Computed values

Formula & Symmetry & System & Functional & Remark & Structural energy difference relative to the R3m form [meV/atom] \\
\hline
4H-carborundum & - & started as P63mc & PET-MAD-S 1.6 (machine-learned potential) & - & 2.95 \\
β-InSe & P63/mmc & - & DFT-PBE & doubtful: it includes the strain energy of another functional's geometry & -1.05 \\
6H-zinc monosulfide & P6_3mc & started as P63mc & r2SCAN+D4 & - & -0.29 \\
CdZnS2 & P3m1 & - & TPSS & doubtful: it includes the strain energy of another functional's geometry & -0.88 \\